First-principles data

Cd₂Hg₂SSe₃ (Pm), chlorine replacing selenium (ClSe) (site 1 of 3), 1 out of 12 by HSE06 → calculated largest Eg near the Fermi energy 0.704 eV, calculated energy separation between the highest filled and lowest empty states 0.000 eV
Cu2HgBr3I (Cm), neutral Br vacancy (site 1 of 2), 35-atom cell by HSE06 (remark: doubtful: a missing or small moment may come from starting with too little spin, or none) → calculated largest Eg near the Fermi energy 1.750 eV, calculated energy separation between the highest filled and lowest empty states 0.000 eV
ScAl2N3 (Cm) by TPSS → calculated largest Eg near the Fermi energy 3.494 eV, calculated energy separation between the highest filled and lowest empty states 3.494 eV
β-TaNO (P2₁/c), lutetium replacing tantalum (LuTa), 12.5% Lu-doped by r²SCAN+rVV10 → calculated largest Eg near the Fermi energy 2.229 eV, calculated energy separation between the highest filled and lowest empty states 0.000 eV [experimental value: undoped TaNO (P21/c): band gap 2.5 eV (approximate value)]